DFT results

LDA gives cubic Laves phase CaAl2 (at 1 GPa) a computed band gap of 0.00 eV.
LDA predicts that C (R-3m) (-1.6% biaxial strain in the (0001) plane) (remark: without LO-TO splitting) has a highest zone-center phonon of 1709 cm⁻¹. In experiments on unstrained C (diamond, Fd-3m), the highest zone-centre phonon is 1332 cm⁻¹ (single crystal, T2g, Raman).
GGA-PBEsol predicts that NbW2Mo2 (Fmmm, no. 69) (+1% biaxial strain in the (100) plane) has a volume of 16.1 Å³ per atom.
rVV10+U gives a 2D sheet of CuNiO4 a work function of 8.03 eV.
HSE06@PBE gives ordered Li3OCl0.5Br0.5 (P4/mmm, no. 123) (+2% biaxial strain in the (001) plane) a computed smallest direct gap of 6.120 eV.
PBE+rVV10L predicts that RhCo (R-3m, no. 166) has a magnetic moment of 1.12 μB per atom.
revTPSS predicts that Li2TaVO6 (R-3, no. 148) has a formation energy of -2.39 eV per atom.
MACE-MPA-0 (machine-learned potential) predicts that KLaHf2S6 (P4/mmm, no. 123) (remark: without LO-TO splitting) has a highest zone-center phonon of 412 cm⁻¹.
r²SCAN predicts that V4NbN5 (R-3m) has a computed band gap of 0.00 eV.
r²SCAN+D3(BJ) gives β-bismuth monoiodide (C2/m, no. 12) (+1.5% uniaxial strain along [100], other dimensions held) a mean distance to the nearest neighbour of 3.084 Å, a shortest distance from I to its first shell of neighbours of 3.113 Å and a longest distance from I to its first shell of neighbours of 3.129 Å.
GGA-PBE predicts that LiBiF4 (R-3m) has a formation energy of -2.45 eV per atom.
GGA-PBEsol gives BiVO4 (P4/nbm) (+1% biaxial strain in the (001) plane) an energy relative to the unstrained cell of 1.244 meV/atom and a mean in-plane stress, positive in tension of 1.585 GPa.